Simulation summary

gas-phase AlCl⁺ production via e⁻ + AlCl(NCO) → AlCl⁺ + NCO + 2e⁻ by r²SCAN-D4//ωB97X-D3(BJ) (remark: not checked against measurements) -> thermodynamic threshold energy at 0 K 12.37 eV
the gas-phase dissociative electron attachment e⁻ + WO2H(OiPr) → WO2H⁻ + OiPr by PBE0-D3(BJ)//ωB97X-D3(BJ) (remark: not checked against measurements; a ground state's spin is unsure) -> thermodynamic threshold energy at 0 K 2.97 eV
vapor-phase ion-pair formation reaction [MgF<sub>2</sub>]2 + e⁻ → [MgF<sub>2</sub>]⁺ + [MgF<sub>2</sub>]⁻ + e⁻ by B2GP-PLYP-D3(BJ)//ωB97X-D3(BJ) (remark: not checked against measurements) -> thermodynamic threshold energy at 0 K 14.75 eV
gas-phase dissociative electron attachment e⁻ + TeH(OSiMe3) → TeH + OSiMe3⁻ by r²SCAN-D4//ωB97X-D3(BJ) (remark: not checked against measurements) -> thermodynamic threshold energy at 0 K -0.32 eV
gas-phase ion-pair dissociation e⁻ + SiHF<sub>3</sub> → SiF<sub>3</sub>⁺ + H⁻ + e⁻ by r²SCAN-D4//ωB97X-D3(BJ) (remark: not checked against measurements) -> thermodynamic threshold energy at 0 K 12.61 eV
the gas-phase dissociative electron attachment e⁻ + AsOBr2 → AsBr2 + O⁻ by r²SCAN-D4//ωB97X-D3(BJ) (remark: not checked against measurements) -> thermodynamic threshold energy at 0 K 2.08 eV
gas-phase ion-pair formation e⁻ + AlBr3(PMe3) → AlBr3⁻ + PMe3⁺ + e⁻ by r²SCAN-D4//ωB97X-D3(BJ) (remark: not checked against measurements) -> thermodynamic threshold energy at 0 K 7.51 eV
the gas-phase dissociative ionization e⁻ + AlF3(NHMe2) → AlF2(NHMe2)⁺ + F + 2 e⁻ by r²SCAN-D4//ωB97X-D3(BJ) (remark: not checked against measurements) -> thermodynamic threshold energy at 0 K 13.16 eV
gas-phase DEA channel GeH(CF<sub>3</sub>) + e⁻ → GeH + CF<sub>3</sub>⁻ by ωB97M-V//ωB97X-D3(BJ) (remark: not checked against measurements) -> thermodynamic threshold energy at 0 K 0.90 eV
electron-impact ion-pair formation from gas-phase Pt(CO)<sub>2</sub>(PH<sub>3</sub>) producing Pt(CO)<sub>2</sub>⁻ and PH<sub>3</sub>⁺ by CCSD(T)//ωB97X-D3(BJ) (remark: not checked against measurements) -> thermodynamic threshold energy at 0 K 9.77 eV
gas-phase dissociative ionization e⁻ + AuMe(C2H4) → Au(C2H4)⁺ + CH3 + 2 e⁻ by B2GP-PLYP-D3(BJ)//ωB97X-D3(BJ) (remark: not checked against measurements) -> thermodynamic threshold energy at 0 K 10.06 eV
gas-phase ion-pair formation e⁻ + SiF2(OSiMe3) → SiF(OSiMe3)⁺ + F⁻ + e⁻ by r²SCAN-D4//ωB97X-D3(BJ) (remark: not checked against measurements) -> thermodynamic threshold energy at 0 K 10.30 eV